DFT results

| Formula | Case | Functional | Remark | Result |
|---|---|---|---|---|
| α-alumina | tantalum-on-aluminum substitution (Ta_{Al}), net spin 0 μB at charge +2 and 1 μB at charge +1 | HSE06 | from an extrapolated curve; such barriers missed their lab check, and real ones can be far lower | electron capture barrier Eb (classical, CCD, initial charge state q = +2) 1.39 eV |
| m-hafnium oxide | vacancy–hydrogen defect pair (V_{Hf}–H_{i}), net spin 1 μB at charge -2 and 0 μB at charge -3 | r²SCAN | one charge is never the lowest (negative U); such barriers missed their lab check, and real ones can be far lower | electron capture barrier Eb (classical, CCD, initial charge state q = -2) 1.10 eV |